Computed values

According to PBEsol, LuScAl2O6 in R3 has an elastic Debye temperature of 621.5 K.